Within DFT-r2SCAN, Ca₆Zn₂Ga (Immm, orthorhombic) is found to have a magnetisation of 0.004 T and a spin polarisation at Fermi level of -10 %.

Cu₆TiTaS₈ (P4̄m2, tetragonal) was studied in DFT-r2SCAN, where its plasma frequency equals 1.53 eV, its rms Fermi velocity equals 1.73 ×10⁵ m/s, its resistivity times mean free path equals 39.3 ×10⁻¹⁶ Ω m², its lowest plasma frequency equals 1.52 eV, its highest plasma frequency equals 1.55 eV and its resistivity times mean free path along best axis equals 37.7 ×10⁻¹⁶ Ω m².

CsTlHfF₆ (P312, trigonal) was studied in DFT-r2SCAN, where its energy of formation equals -3.40 eV/atom.

Within r²SCAN+U, KU3O9 (Cmmm) is found to have a nearest neighbours (U–O) of 2.03 Å and a nearest neighbours (K–O) of 2.87 Å.

Within DFT-r2SCAN, CuAuAl (Ama2, orthorhombic) is found to have a states at the Fermi level of 0.26 per eV per atom.

Within r²SCAN+rVV10, Ca₂AgAuBi₂ (Pm, monoclinic) is found to have a mean Bader basin volume (Ca) of 14.5 Å³, a mean Bader basin volume (Ag) of 25.7 Å³, a mean Bader basin volume (Au) of 29.8 Å³ and a mean Bader basin volume (Bi) of 39.0 Å³.

Within r²SCAN+rVV10, Tl₂Sn₃I₈ (C2/m, monoclinic) is found to have a nearest neighbours (Sn–I) of 3.07 Å and a nearest neighbours (Tl–I) of 3.45 Å.

Within DFT-r2SCAN, Y4AlGe8 (Pmm2) is found to have a states at the Fermi level of 0.27 per eV per atom.

Within DFT-r2SCAN, the 119Sn Mössbauer parameters of Mg₃₀CoSnO₃₂ (P4/mmm, tetragonal) is found to have an isomer shift against CaSnO3 or SnO2 (Sn) of 4.16 mm/s, a quadrupole splitting (Sn) of 0.04 mm/s, a field gradient Vzz (Sn) of -0.47 ×10²¹ V/m² and a field gradient's asymmetry (Sn) of 0.71.

Within r²SCAN+U, Ba2MnF6 (I4/mmm) is found to have a distance to the next valence band of its spin of 0.41 eV.

Li₂Ba₆Pb₃(P₄O₁₃)₂(P₂O₇)₂ (P1̄, triclinic) was studied in DFT-r2SCAN, where its mean Bader basin volume (Li) equals 3.3 Å³, its mean Bader basin volume (Ba) equals 24.1 Å³, its mean Bader basin volume (Pb) equals 22.7 Å³, its mean Bader basin volume (P) equals 2.9 Å³ and its mean Bader basin volume (O) equals 16.3 Å³.

Within DFT-r2SCAN, HfTiCo₂Ir₂Ga₂ (P4̄m2, tetragonal) is found to have a states at Fermi level with spin-orbit coupling of 0.29 per eV per atom.

Within r²SCAN+rVV10, K2LiEuCl6 (Fm-3m) is found to have a volume of 27.1 Å³/atom.

AgBi₂F₈ (C2/m, monoclinic) was studied in DFT-r2SCAN, where its sizes of spin moments (with spin-orbit coupling, Ag) equals 0.48 μB.

RhPdZn2 (P4/mmm) was studied in DFT-r2SCAN, where its interband ε2 (3 eV) equals 10 and its interband ε2 (5 eV) equals 5.3.

Within DFT-r2SCAN, Ba2Ag5Zn4 (C2/m) is found to have a reflectance (450 nm) of 60 %, a reflectance (550 nm) of 64 %, a reflectance (633 nm) of 67 % and a reflectance (650 nm) of 68 %.

CoPd3Au (Cm) was studied in DFT-r2SCAN, where its calculated band gap equals 0.00 eV.

Within r²SCAN+U, Sr₂Fe₂O₅ (Pbam, orthorhombic) is found to have an energy of formation of -2.41 eV/atom. In experiments on Sr2Fe2O5 (Ima2), the formation enthalpy is -509.6 kcal/mol (298 K).

C₂H₅CdN₃O₅S (P1̄, triclinic) was studied in r²SCAN+rVV10, where its electron density of states mass equals 8.9 m_e, its effective density of conduction states at 300 K equals 6.6e+20 per cm³, its distance to the next conduction band equals 0.02 eV, its hole mass equals 17 m_e, its hole density of states mass equals 12 m_e and its effective density of valence states at 300 K equals 1e+21 per cm³.

TlMgF₅ (C2/c, monoclinic) was studied in DFT-r2SCAN, where its electron mass (at 5° from c) equals 0.59 m_e, its electron mass (at 5° from the normal to the bc plane) equals 0.66 m_e and its electron mass (along b) equals 0.69 m_e.

Ca₂Pt₄Al₃Si (P4̄m2, tetragonal) was studied in DFT-r2SCAN, where its energy of formation equals -1.07 eV/atom.

BaAuInAl2 (I4mm) was studied in DFT-r2SCAN, where its resistivity times mean free path along worst axis equals 23.1 ×10⁻¹⁶ Ω m².

Within DFT-r2SCAN, Mn₂Co₂NiRhGa₂ (P4̄m2, tetragonal) is found to have a quadrupole coupling size (Ga) of 7.64 MHz and a highest NQR line (Ga) of 4.18 MHz.

Zr₇O₁₁N₂ (P1, triclinic) was studied in DFT-r2SCAN, where its elastic constant (C11) equals 394 GPa, its elastic constant (C12) equals 112 GPa, its elastic constant (C13) equals 127 GPa, its elastic constant (C22) equals 404 GPa, its elastic constant (C23) equals 103 GPa and its elastic constant (C33) equals 368 GPa.